Simulation summary

When amorphous Hf50Y26Si24 oxide is calculated with r2SCAN+rVV10 (remark: a learned potential made the glass; this method failed its lab check; its conductivities tend to be low), the k<sub>AF</sub> (T = 100 K) is 0.383 W m-1 K-1, the k<sub>AF</sub> (T = 150 K) is 0.522 W m-1 K-1, the k<sub>AF</sub> (T = 200 K) is 0.624 W m-1 K-1, the k<sub>AF</sub> (T = 250 K) is 0.696 W m-1 K-1, the k<sub>AF</sub> (T = 400 K) is 0.814 W m-1 K-1 and the k<sub>AF</sub> (T = 500 K) is 0.852 W m-1 K-1. We ran r2SCAN+rVV10 on amorphous Si89Al11 oxynitride with 65% N (remark: a learned potential made the glass) and found that its harmonic c<sub>V</sub> at 500 K is 0.963 J g⁻¹ K⁻¹ and its harmonic c<sub>V</sub> at 600 K is 1.03 J g⁻¹ K⁻¹. We ran r2SCAN+rVV10 on Zn<sub>38.1</sub>Al<sub>9.5</sub>O<sub>52.4</sub> glass (remark: a learned potential made the glass) and found that its volumetric mass density is 4.96 g/cm3. We ran DFT-HSE06 on Si on Al's site in amorphous LaAlO3 (remark: this method failed its lab check; a learned potential made the glass; the carrier often lies away from the defect) and found that its standard deviation over sites of the +1/0 transition level above the valence band edge is 0.19 eV and its standard deviation over sites of the 0/-1 transition level above the valence band edge is 0.51 eV.